hydroxylated m-HfO<sub>2</sub>(-111) surface, 2.3 terminal OH groups and 2.3 bridging OH groups per nm², ordered monolayer of the silanetriol C8H20O3Si (O-H* + R-Si(OH)3 → O-Si(OH)2R* + H2O, R = octyl), 4.58 molecules per nm², 2 per cell
functional: optB88-vdW on rev-vdW-DF2 geometries
remark: this kind of calculation missed its lab check; such changes were mostly too negative; the silanes aren't cross-linked
change in work function on coating (the step in the vacuum level, with no band bending): -1.00 eV

reactant complex (RC) for the abstraction ZrCl<sub>4</sub>(g) + GeH<sub>3</sub>(g) → ZrCl<sub>3</sub>(g) + GeH<sub>3</sub>Cl(g), doublet
functional: r²SCAN-D4//ωB97X-D3(BJ)
remark: not checked against measurements
enthalpy at 298 K relative to the separated reactants: -20.0 kJ/mol

zinc-blende gallium phosphide, complex of a Si atom occupying a Ga lattice site and an O atom occupying a P lattice site (Si<sub>Ga</sub>–O<sub>P</sub>), charge 0, atom: Ga with 1 O at 1.97 Å and 3 P at 2.33 to 2.45 Å, 2.0 Å from the defect
functional: r²SCAN ΔSCF
remark: such values missed their lab check, which had only other elements; one k-point can split like atoms by about 0.3 eV
core-level Ga 2p binding-energy shift (relative to the perfect crystal): 0.39 eV
initial-state part of the Ga 2p shift (relative to the perfect crystal): 0.17 eV
final-state (screening) part of the Ga 2p shift (relative to the perfect crystal): 0.22 eV

pristine (111) facet of Au, ordered monolayer of the phosphonic acid C11H25O3P (R-PO(OH)2 → RPO3H* + ½ H2, R = undecyl), 3.43 molecules per nm², 1 per cell
functional: optB88-vdW on rev-vdW-DF2 geometries
remark: this kind of calculation missed its lab check; such changes were mostly too negative; noisy by about 0.05 eV; without the herringbone reconstruction
change in work function on coating: -0.72 eV

CHCHCHCHCH/Ir(100)
functional: optB88-vdW//rev-vdW-DF2
remark: the same calculation in rev-vdW-DF2 missed its lab check; some starts fell apart, so it may be short-lived
formation energy (against CH4(g) and H2(g)): 3.37 eV

pristine W(110) slab, band of the bend of CH bonded to two C and two W (mixed with the bend of CH bonded to two C and W; C-C stretch of CH bonded to two C and W; the 3rd highest in wavenumber of 5 such; 2 modes per cell) at the reacting site after the step RuCp2 → Ru(C5H5)* + C5H5*, 1.1 nm² cell
functional: r²SCAN+rVV10
remark: such values missed their lab check in r2SCAN+rVV10; the product may have lower forms
harmonic wavenumber of the band's lowest mode: 896 cm-1
harmonic wavenumber of the band's highest mode: 905 cm-1

wurtzite aluminum nitride, K atom occupying an Al lattice site (K<sub>Al</sub>), charge -1, spin 1/2, about Cs symmetry, nucleus: Al with 4 N at 1.87 to 1.90 Å, 4.48 Å from the atom with the most spin, mean of 2 alike
functional: r²SCAN on HSE06 geometries
remark: the isotropic part lacks core polarization
isotropic ²⁷Al hyperfine coupling a: 4.32 MHz
axial ²⁷Al hyperfine coupling b (A∥ = a + 2b): 1.61 MHz

atomic N adsorbed on Ru(0001) precovered with 1.3 dmbd per nm², 1.59 nm² cell, dmbd: 2,3-dimethylbutadiene
functional: r²SCAN+rVV10//rev-vdW-DF2
remark: the same calculation in rev-vdW-DF2 missed its lab check on clean surfaces; the clean surface's cell may differ in width
change in adsorption energy from the clean surface (positive if weaker): -0.04 eV

Co_Sc substitutional defect at the Σ3 (112)/[1-10] symmetric tilt GB in L1₂ Al<sub>3</sub>Sc, 1.22 solute atoms per nm²
functional: DFT-LDA
remark: the functionals differ on the solute's moment
magnetic moment of the Co solute: 0.00 μB

reduced-density amorphous InGaZnO<sub>4</sub> (ρ = 5.24 g cm⁻³), O atom (bonded to 2 In and 1 Zn; 2.77 Å from the defect) at an O vacancy with one H 2.4 Å away (charge -1; as H on metal; the missing O was bonded to 1 Ga and 2 Zn; the metals nearest to the vacant site are Zn at 1.5 Å, Ga at 1.6 Å, Zn at 1.6 Å, Zn at 3.5 Å and Ga at 3.6 Å)
functional: HSE06 on r²SCAN geometries
remark: such values missed their lab check; a learned potential made the glass; metals trap two of the electrons, and in HSE06 such forms are almost never as stable as charge +1
quadrupole coupling C_Q of ¹⁷O: 4.73 MHz

molybdenum disilicide (I4/mmm), migration of the F interstitial, in the fastest direction, within the (001) plane, under 1 bar each of HF and H2, as if the solution stayed dilute and no compound formed
functional: r²SCAN + harmonic transition-state theory
remark: not checked against measurements
log10 of the permeability in atoms/(m s) (100 °C): -58.8
log10 of the permeability in atoms/(m s) (400 °C): -24.6
log10 of the permeability in atoms/(m s) (800 °C): -8.7

bare a-Al<sub>2</sub>O<sub>3</sub> surface, one impact of a neutral 50 eV Ar atom, incident along the normal, aimed at a point 0.1 Å from the highest Al atom, on a line that passes 0.10 Å from Al 0.5 Å below the top and 1.69 Å from O at the top, slab at 0 K, depths below the host's highest atom, negative above it
functional: r²SCAN molecular dynamics
remark: one trajectory, not a mean; a learned potential made the glass
gain in potential energy (at 39.1 fs): 22.02 eV
gain in potential energy (at 65.2 fs): 25.14 eV
gain in potential energy (at 89.1 fs): 25.66 eV
gain in potential energy (at 113.2 fs): 26.44 eV
gain in potential energy (at 136.3 fs): 24.28 eV
gain in potential energy (at 177.3 fs): 22.13 eV

m-zirconia, complex of a H interstitial defect and a Sr atom occupying a Zr lattice site (H<sub>i</sub>–Sr<sub>Zr</sub>), in its lowest form at each charge
functional: HSE06 hybrid DFT
remark: the pair may not be bound; not checked against measurements
transition level above valence band (-1/-3): 4.39 eV
pressure coefficient of the transition level's height above the valence band (-1/-3): -4 meV/GPa
pressure coefficient of the transition level's depth below the conduction band (-1/-3): 0 meV/GPa

diamond cubic Si (Fd-3m), Bi on Si's site next to interstitial N, net spin 1 μB at charge +1 and 0 μB at charge 0
functional: HISS
remark: such values missed their lab check
emission width at 0 K (electron capture at charge +1): 0.14 eV

β-Ga<sub>2</sub>O<sub>3</sub> (010) surface without adsorbates, F atom (bonded to 2 Ga of the surface) of reacted SiF4 (split into F3Si (on Ga and O) and F (on Ga)), coverage 0.73 per nm²
functional: r²SCAN ΔSCF on r²SCAN+rVV10 geometries
remark: not checked against measurements; the surface is metastable, as it has a lower form; other products may be lower
core-level F 1s binding-energy shift (relative to F bonded to Si in gaseous SiF4): -3.13 eV
initial-state part of the F 1s shift (relative to F bonded to Si in gaseous SiF4): -0.48 eV
final-state (screening) part of the F 1s shift (relative to F bonded to Si in gaseous SiF4): -2.65 eV

amorphous ternary oxide containing indium and gallium in a mole ratio of 1 to 2, Ga atom (bonded to 4 O at 1.81 to 1.88 Å), defect-free, quenched sample 3
functional: HSE06 on r²SCAN geometries
remark: such values missed their lab check; a learned potential made the glass
quadrupole coupling C_Q of ⁷¹Ga: 11.6 MHz

amorphous In-Ga-Zn-O (In:Ga:Zn = 3:2:1), In atom (bonded to 6 O at 2.15 to 2.36 Å), defect-free, quenched sample 8
functional: HSE06 on r²SCAN geometries
remark: such values missed their lab check, which had only other elements; a learned potential made the glass
quadrupole coupling C_Q of ¹¹⁵In: -257 MHz

otherwise clean GaAs(110), strained by +1.5% in its plane, reaction H* + H* → H2(g) (recombinative desorption) at two bonded surface atoms (Ga-H and As-H), 1.39 nm² cell
functional: RPBE//r²SCAN+rVV10
remark: not checked against measurements
reaction energy (to the separated products): -0.15 eV
reaction energy (to the adsorbed products, before desorption): -0.08 eV
desorption energy of the gaseous product: -0.07 eV

beta-silicon nitride, complex of Si on the N site and a Mg atom occupying a Si lattice site (Si<sub>N</sub>–Mg<sub>Si</sub>), on the N site with 3 Si neighbours at a mean 1.73 Å, net spin 1 μB at charge 0 and 0 μB at charge -1, in a metastable form at charge 0
functional: r²SCAN + one-dimensional multiphonon theory with HSE06 coupling
remark: it has rearranged away from the named sites; such values missed their lab check badly, and real capture can be far faster
direct multiphonon capture cross-section at 300 K (electron capture at charge 0): 1e-19 cm²

gaseous CuCp(NH3), name: ammine(cyclopentadienyl)copper
functional: binary-encounter-Bethe (BEB) theory on G0W0 levels//ωB97X-D3(BJ)
remark: not checked against measurements
electron-impact ionization rate coefficient (Maxwellian electrons, kT = 2 eV): 1.4e-15 m³/s
electron-impact ionization rate coefficient (Maxwellian electrons, kT = 3 eV): 7.3e-15 m³/s
electron-impact ionization rate coefficient (Maxwellian electrons, kT = 5 eV): 3.5e-14 m³/s
electron-impact ionization rate coefficient (Maxwellian electrons, kT = 10 eV): 1.5e-13 m³/s

HCOOH adsorbed on Mo(110) with a precoverage of 10.7 CO nm⁻², 1.12 nm² cell
functional: rev-vdW-DF2
shortest bond from adsorbate O to surface Mo: 2.26 Å
O-C bond length within the adsorbate: 1.28 Å
C-H bond length within the adsorbate: 1.09 Å
O-H bond length within the adsorbate: 1.01 Å

Al1 Ir1 (Pm-3m), Hf diffusion by exchange with a vacancy, on Al's site, paired with a vacancy of Al
functional: r2SCAN meta-GGA
Bader charge of Hf (at the transition state): 1.81 e
magnetic moment of Hf (at the transition state): 0 μB
relaxation volume (at the transition state): 8.6 Å³
shortest Hf-Ir distance (at the transition state): 2.46 Å

gaseous AlF(OH)2, name: fluorodihydroxoaluminium
functional: binary-encounter-Bethe (BEB) theory on G0W0 levels//ωB97X-D3(BJ)
remark: not checked against measurements
electron-impact ionization rate coefficient (Maxwellian electrons, kT = 2 eV): 5.4e-17 m³/s
electron-impact ionization rate coefficient (Maxwellian electrons, kT = 3 eV): 6.8e-16 m³/s
electron-impact ionization rate coefficient (Maxwellian electrons, kT = 5 eV): 6.1e-15 m³/s
electron-impact ionization rate coefficient (Maxwellian electrons, kT = 10 eV): 4e-14 m³/s

wet-etch step in which aqueous F⁻ breaks the Si-O bond of the SiO<sub>2</sub> cluster model SiF<sub>3</sub>-OSi(OH)<sub>3</sub>, 4 further explicit waters, etchant at 1 mol/L, associative path
functional: ωB97M-V/SMD//B3LYP-D4
remark: this method missed its lab check
Gibbs energy barrier at 25 °C (largest rise from the reactants or any minimum reached first): 40.0 kJ/mol
log10 of the Eyring rate per bond in s⁻¹ (25 °C, 1 mol/L of etchant): 5.8